We ran SevenNet-l3i5 (machine-learned potential) on Ti_Mn in hexagonal MnB2 (space group P6/mmm) (1 in 8) (remark: not the ground state) and found that its substitution energy is -2.09 eV.

We ran PBE+D3(BJ) on P_S (site 1 of 4) in orthorhombic ordered W0.75Mo0.25S2 (space group Pmm2) (1 in 16) and found that its substitution energy is 1.83 eV.

We ran DFT-PBEsol on P substituting for N (site 2 of 3) in HfTi4N5 (space group R-3m) (1 in 20) and found that its substitution energy is 3.71 eV.

We ran PET-OMAD-S (machine-learned potential) on Zn_Ga (site 1 of 4) in triclinic Ga4Al4As3Sb5 (space group P1) (1 in 8) and found that its substitution energy is 0.32 eV.

We ran DFT-PBE on Ge_P (site 4 of 4) in trigonal Ga3P2Sb (space group P3m1) (1 in 12) and found that its substitution energy is 1.01 eV.

We ran DFT (r2SCAN) on Mo_Hf (next to 3 C and 3 N) in trigonal Hf2ZrCN2 (space group P3m1) (1 in 8) and found that its substitution energy is 2.66 eV.

We ran SevenNet-0 (machine-learned potential) on Zn substituting for In in AlIn (space group R-3m) (1 in 16) and found that its substitution energy is -0.19 eV.

When C_B in AlB2-type YB2 (under -1% of biaxial strain in the (0001) plane, 1 in 16) is calculated with MACE-MPA-0 (machine-learned potential), the substitution energy is 0.51 eV.

We ran DFT-PBE on Zn_Pt in cubic Ti2VPt (space group Fm-3m) (1 in 8) (remark: doubtful: it includes the strain energy of another functional's geometry) and found that its substitution energy is 2.04 eV.

We ran PET-MAD-S 1.6 (machine-learned potential) on Si_Al in tetragonal ordered AlSb0.5As0.5 (space group P-4m2) (1 in 16) and found that its substitution energy is 1.09 eV.

When P substituting for Te (site 2 of 3) in As2Te3 (space group C2/m) (1 in 18) is calculated with DFT (LDA) (remark: doubtful), the substitution energy is 0.80 eV.

When Al_Zn in orthorhombic MgZnSiO4 (space group I212121) (1 in 4) is calculated with PW91 (remark: doubtful: it includes the strain energy of another functional's geometry), the substitution energy is -0.89 eV.

When Hf_Nb in B1 NbC (1 in 16) is calculated with PET-MAD-S 1.6 (machine-learned potential), the substitution energy is -1.20 eV.

When Al_Sn in tetragonal SnO (1 in 16) is calculated with DFT (LDA) (remark: doubtful: it includes the strain energy of another functional's geometry), the substitution energy is -1.61 eV.

We ran PET-OMat-S (machine-learned potential) on Mn_Ni in cubic CoNi3Si8 (space group Pm-3m) (1 in 6) and found that its substitution energy is 0.56 eV.

We ran DFT (LDA) on Zn_Ga in trigonal In2GaAs2Sb (space group P3m1) (1 in 4) and found that its substitution energy is 0.21 eV.

When In_Ag in hexagonal NaAg2 (space group P6/mmm) (1 in 18) is calculated with optB86b-vdW (remark: doubtful: it includes the strain energy of another functional's geometry), the substitution energy is -0.28 eV.

We ran PET-OMAD-S (machine-learned potential) on Pb_Ag in trigonal LaAgZnAs2 (space group P3m1) (1 in 6) and found that its substitution energy is 1.41 eV.

We ran DFT-PBE on Se_P in rhombohedral CdSnPSb (space group R3m) (1 in 7) (remark: doubtful) and found that its substitution energy is -0.93 eV.

When Ru substituting for Ta (6-fold site) in MgTiTa2O8 (space group P2) (1 in 4) is calculated with PET-OMat-S (machine-learned potential), the substitution energy is 7.32 eV.

We ran DFT (r2SCAN) on Ge_Ga (site 2 of 4) in trigonal InGa2N3 (space group P3m1) (1 in 12) (remark: doubtful: it includes the strain energy of another functional's geometry) and found that its substitution energy is 1.75 eV.

When S_P in cubic In4N3P (space group P-43m) (1 in 4) is calculated with DFT (r2SCAN) (remark: doubtful), the substitution energy is -1.36 eV.

We ran DFT (r2SCAN) on a substitutional vanadium impurity at the Mo site in tetragonal Na2MoO4 (space group I41/amd) (1 in 4) and found that its substitution energy is 1.45 eV.

We ran DFT-PBEsol on Ga_Zn (site 4 of 4) in triclinic MgCdZn4O6 (space group P1) (1 in 8) and found that its substitution energy is -0.32 eV.